First-principles data

Calculations on the removal of one surface atom as SiCl4(g) on Si(100) 2×1 with both atoms of every dimer bearing one H, after 5.1 HCl per nm² have adsorbed (A = 1.18 nm² per surface cell) with r2SCAN+rVV10 (remark: not checked against measurements; a rebuilt layer, which a real surface needn't reach; an upper bound) yield a removal energy (at the easiest site found, with any ligands taken from the surface) of 2.51 eV.